[HSE06 on r2SCAN geometries] a-InGaZnO (In:Ga:Zn = 5:1:6), Zn atom (bonded to 4 O at 1.95 to 2.10 Å), pristine, quenched model 2 (remark: such values missed their lab check; a learned potential made the glass): nuclear quadrupole coupling constant C_Q of ⁶⁷Zn = -22.3 MHz
[B2GP-PLYP-D3(BJ)//ωB97X-D3(BJ)] gas-phase DEA reaction CH2Cl + e⁻ → CH2⁻ + Cl (remark: not checked against measurements): 0 K thermochemical threshold energy = 3.43 eV
[r2SCAN+rVV10] initially bare amorphous InGaZnO4 surface at an adsorbed HBr coverage of 6.0 nm⁻², removal of one surface atom as H2O(g), A = 1.16 nm² per surface cell (remark: not checked against measurements; a rebuilt layer, which a real surface needn't reach; an upper bound; one patch of a glass that a learned potential made): E_rem, lowest value among the sites found, any ligands sourced from the surface = 1.69 eV
[HSE06 on r2SCAN geometries] Ge (Fd-3m) substitutionally doped with 1.4×10²¹ cm⁻³ Sb (3.12 at.%), non-SOC calculation, ordered array of neutral impurities, host at its undoped r2SCAN lattice constants, conduction band edge defined at L (remark: not checked against measurements; the band edge that is followed isn't the host's outermost in this method): calculated host E_g without dopants = 0.733 eV
[harmonic transition-state theory on optB88-vdW//rev-vdW-DF2] reaction Cl2* → 2 Cl* on Si-terminated C49-TiSi2(021) (axes a < c < b) (remark: the same calculation in rev-vdW-DF2 missed its lab check on barriers; no saddle, as the path falls straight to the products; a reactant or product has no intact minimum): log10 of the reverse reaction rate per site in s⁻¹ at unit coverages and 300 °C = -20.0
[r2SCAN+rVV10 with PBEsol's Born charges and ε∞] perovskite CaTiO3 with 3 Sn for Ti in 8 formula units, one quasi-random cell, stress-free, space group P1, pseudocubic axes a ≤ b ≤ c, single domain at 0 K and fixed strain (remark: this method missed its lab check; the cell is polar, so this may be a frozen ferroelectric's response; r2SCAN+rVV10 overestimates undoped CaTiO3's permittivity): average static permittivity ⟨ε_s⟩ = 80.7, static dielectric constant along a = 81.3, static relative permittivity along the b axis = 124, c-axis static κ = 36.3
[PW6B95-D3(BJ)//ωB97X-D3(BJ)] the product complex of the gas-phase ligand exchange AlF3 + Al(C2H5)3 → Al(C2H5)F2 + Al(C2H5)2F, singlet (remark: not checked against measurements): relative enthalpy at 298 K (vs. separated reactants) = -232.2 kJ mol⁻¹
[r2SCAN] the Rh vacancy on Rh/Si-terminated MnP-type RhSi(010), ideal cut (remark: not checked against measurements): hTST prefactor for jumps in the [100] direction = 380 THz, magnitude of the imaginary mode frequency at the saddle point for the hop along [100] = 3.0 THz
[r2SCAN+rVV10//rev-vdW-DF2] decomposition of adsorbed SiH3N(C(CH3)(NCH3))(CH3) to adsorbed SiH2N(C(CH3)(NCH3))(CH3) and adsorbed H over the Ru/Si-terminated (110) surface of RuSi in the CsCl structure (remark: the same calculation in rev-vdW-DF2 missed its lab check; it probably has a faster way to split; no saddle was found on the path): barrier along the proposed path, relative to the adsorbed reactant = 0.31 eV, maximum energy along the proposed reaction path, relative to the gas-phase reactant = -2.19 eV
[ωB97M-V//ωB97X-D3(BJ)] gas-phase dissociation ZnMe2(py) → ZnMe2 + pyridine, py: pyridine (remark: not checked against measurements): dissociation energy at 0 K = 0.38 eV
[HSE06] Si, Fe(Si), charge +1, spin 3/2, about Cs symmetry, nucleus: Si with 3 Si at 2.32 to 2.37 Å and 1 Fe at 2.39 Å, 2.39 Å from the atom with the most spin, mean of 2 alike (remark: not fully relaxed; may be spin-contaminated; not a gapped ground state in this method; sensitive to the k-mesh; rough, as it's sensitive to the k-mesh; the isotropic part lacks core polarization): smallest-magnitude principal value of the ²⁹Si hyperfine tensor = 27.6 MHz, ²⁹Si A-tensor principal component of second-largest magnitude = 28.0 MHz, largest-magnitude principal value of the ²⁹Si hyperfine tensor = 49.6 MHz
[PBEsol] a 2-atom Rh cluster on monolayer MoSe2, unreacted with the surface (remark: the same calculation in r2SCAN+rVV10 missed its lab check; rests on an intact structure that is metastable against reacting with the surface): energy of the heaped or upright form less the flat-lying form = 1.62 eV